Computed values

r²SCAN+U run on CaCuGe2O6 (space group C2/c, No. 15) finished: nearest neighbours (Ge–O) = 1.74 Å, nearest neighbours (Cu–O) = 1.88 Å, nearest neighbours (Ca–O) = 2.28 Å
r²SCAN shifted to the HSE06 gap run on MgZnS2 (space group Cm) finished: refractive index at long wavelengths = 2.12, electronic permittivity = 4.50, refractive index at 589 nm = 2.19, birefringence at long wavelengths = 0.012, birefringence at 589 nm = 0.015, Abbe number = 22
r2SCAN run on SrAgGa6 (space group P4/mmm) finished: reflectance (450 nm) = 60 %, reflectance (550 nm) = 61 %, reflectance (633 nm) = 58 %, reflectance (650 nm) = 58 %
r2SCAN run on yttrium manganese aluminum carbide YMn2Al2C (space group P4/mmm, No. 123) finished: volume = 15.2 Å³/atom
r2SCAN run on Zr-Fe-In compound Zr2FeIn (space group P4/mmm, No. 123) finished: mean Bader charge (Zr) = 1.09 e, mean Bader charge (Fe) = -1.20 e, mean Bader charge (In) = -0.99 e
r2SCAN run on AgSb2O6 (space group C2/m) finished: largest spin moment within a sphere = 0.46 μB
r²SCAN+rVV10 run on Rb2ReI2Br4 (space group I4/m, No. 87) finished: electron density of states mass = 5.8 m_e, effective density of conduction states at 300 K = 3.5e+20 per cm³, distance to the next conduction band of its spin = 0.00 eV, hole mass = 2.2 m_e, hole density of states mass = 2.8 m_e, effective density of valence states at 300 K = 1.2e+20 per cm³
r2SCAN run on Nb-Ru-In compound Nb2Ru3In (space group P4/mmm, No. 123) finished: states at the Fermi level = 0.64 per eV per atom
r2SCAN run on RbBrF2 (space group R-3m) finished: calculated least direct gap = 3.52 eV
r2SCAN run on La-Pd-Ga compound LaPdGa3 (space group Cmcm, No. 63) finished: mean Bader basin volume (La) = 22.4 Å³, mean Bader basin volume (Pd) = 21.7 Å³, mean Bader basin volume (Ga) = 18.2 Å³
HSE06 run on Sr3Sc2TeO9 (space group P-3m1, No. 164) finished: calculated band gap = 5.08 eV
r2SCAN run on calcium scandium hafnium phosphide Ca3ScHf2P6 (space group C2/m, No. 12) finished: energy of formation = -1.43 eV/atom